* orthorhombic perovskite barium uranate(IV), (010) face: r2SCAN+rVV10 (remark: may be polar) surface formation energy 0.9 J m⁻²
* Ca2SbH (P4/nmm, #129): HSE06 with spin-orbit coupling computed band gap 0.9 eV
* Sc8Ni2Ru (51-1) surface (C2/m, #12), spin-paired calculation: r²SCAN surface formation energy 1.5 J m⁻²
* Ni6SiB2 (Immm, #71), interstitial carbon atom: r²SCAN binding energy E_b of one inserted C atom -2.16 eV, relaxation volume of one C interstitial 7.6 Å3, M_tot(host cell + one C atom) − M_tot(host cell) 0.00 μB
* MgHgSeS (R3m), interstitial Cd: a hydrogen-like model (on r2SCAN+rVV10's band mass) (remark: a hydrogen-like estimate) depth of the donor charge transition level from the CBM 0.01 eV, depth ΔE of the deepest defect level from the closer of E_c and E_v 0.04 eV
* Sr24Sb7(BO3)8P (P-3m1, #164): r²SCAN B_0 58 GPa
* PbMg14FeSi8O32 (P-1): r2SCAN+U calculated density 3.71 g/cm3, signed distance to the hull of all other phases (positive above) 43 meV per atom
* Cu2InBS4 (I-4, #82): r²SCAN largest principal effective mass of holes 1.52 m_e, separation ΔE between the top valence band and the next lower band at the hole band edge 0.84 eV, closest approach in energy of the top valence band to the next lower band around the VBM 0.00 eV, energy separation between the VBM and the opposite-spin valence band edge 0.00 eV